Computed values

- GeSb$_{4}$Te$_{4}$ (P-3m1): PET-OMat-S (machine-learned potential) (remark: doubtful: it includes the strain energy of another functional's geometry) formation energy from the elements -0.08 eV per atom
- ZnSc2O4 (Fd-3m), +1% biaxial strain in the (001) plane: r2SCAN+D3(BJ) calculated band gap 3.65 eV
- SnSi3 (P3m1): GGA-PBE V/N 24.0 Å³/atom
- TiCrN$_{2}$ (P-3m1), ε$_{biax}$ = +1% in the (0001) plane: GGA-PBE density of states N(E) averaged over approximately E$_{F}$ ± 0.4 eV 0.513 states/eV per atom, spin polarization ratio near the Fermi energy 28.04 %, maximum spin magnetic moment on a single atom 2.473 μ_B
- KNa$_{3}$Ga$_{6}$ (I4mm), ε$_{biax}$ = -3% in the (001) plane: GGA-PBEsol calculated band gap 0.00 eV
- CoCu (P-6m2): GGA-PBE V/N 11.5 Å³/atom
- SnWO$_{5}$ (Pm): GGA-PBE calculated band gap 0.37 eV
- Sb$_{4}$Se$_{3}$Te$_{3}$, two-dimensional crystal, biaxial in-plane strain ε = +3%: r²SCAN calculated band gap 0.68 eV
- trigonal Se: GGA-PBE C33 70.62 GPa, C44 11.78 GPa, Poisson's ratio (Voigt–Reuss–Hill average) 0.224 [experimental value: C33 = 76.1 GPa (trigonal, single crystal, 298 K), C44 = 14.8 GPa (trigonal, single crystal, 298 K), Poisson's ratio = 0.27]
- TiSSe, two-dimensional crystal, fixed ZrSSe cell: GGA-PBE (remark: doubtful) IP 5.87 eV
- Hf$_{5}$NbCN$_{5}$ (P3m1): optB86b-vdW (remark: doubtful: it includes the strain energy of another functional's geometry) formation energy from the elements -1.72 eV per atom
- Al$_{4}$SbAs$_{3}$ (P-43m): PET-MAD-S 1.6 (machine-learned potential) (remark: without LO-TO splitting) top zone-centre optical mode 379 1/cm